Within MACE-MPA-0 (machine-learned potential), the (11-20) surface plane of Nb2Mo3 (space group R-3m) (9.0 Å film) is found to have an E_surf of 2.62 J m-2.
Within r²SCAN+SOC, the (010) surface of Ca3Ir2Ge4 (space group C2/m) (4.3 Å film) (remark: doubtful: it includes the strain energy of another functional's geometry) is found to have an E_surf of 1.06 J m-2.
Within vdW-DF2, the (10-10) surface plane of Pd5Ni (space group R32) (6.7 Å film) (remark: doubtful: it includes the strain energy of another functional's geometry) is found to have an E_surf of 1.15 J m-2.
Within DFT-PBEsol, the (100) surface plane of Ti4Co (space group I4/m) (3.5 Å film) is found to have an E_surf of 2.26 J m-2.
Within DFT (r2SCAN), the (101) surface plane of CaPd4Sn2 (space group I4/mcm) (5.8 Å film) is found to have an E_surf of 1.06 J m-2.
Within DFT-PBEsol, the (110) surface plane of Ti4RuCoCu2 (space group P4mm) (10.8 Å film) is found to have an E_surf of 2.05 J m-2.
Within r²SCAN+D3(BJ)-ATM, the (001) surface of Hf2N (space group Pnnm) (9.6 Å film) is found to have an E_surf of 2.75 J m-2.
Within r²SCAN+rVV10, the (110) surface plane of MnAgZn (space group P4/nmm) (3.9 Å film) is found to have an E_surf of 1.85 J m-2.
Within SevenNet-l3i5 (machine-learned potential), the (10-10) surface plane of MgY3N (space group R-3c) (7.9 Å film) (remark: doubtful) is found to have an E_surf of 0.77 J m-2.
The (001) surface plane of A15 Fe (9.4 Å film) was studied in DFT-PBEsol, where its E_surf equals 2.85 J m-2. When Fe (Im-3m) is measured, the mean surface energy is 2.1 J/m² (generally measured just below the melting point).
The (100) surface plane of AuAl (space group I4/mcm) (13.1 Å film) was studied in HSE03+SOC (remark: doubtful: it includes the strain energy of another functional's geometry), where its E_surf equals 0.65 J m-2.
The (010) surface plane of SnGe2SeTe2 (space group Cm) (6.3 Å film) was studied in DFT-PBEsol, where its E_surf equals 0.43 J m-2.
The (001) surface plane of CuZrF6 (space group C2/m) (8.3 Å film) was studied in CHGNet 0.3.0+D3(BJ) (machine-learned potential), where its E_surf equals 0.26 J m-2.
The (0001) surface plane of C40 TaGe2 (space group P6_422) (4.5 Å film) was studied in DFT (r2SCAN), where its E_surf equals 1.68 J m-2.
The (110) surface plane of ordered Sr0.5Ca1.5Zn (space group P4/mmm) (10.5 Å film) was studied in hybrid DFT (HSE06) (remark: doubtful: it includes the strain energy of another functional's geometry), where its E_surf equals 0.50 J m-2.
Within HSEsol, the (110) surface plane of RuPt5 (space group P4/mmm) (7.7 Å film) (remark: doubtful: it includes the strain energy of another functional's geometry) is found to have an E_surf of 2.53 J m-2.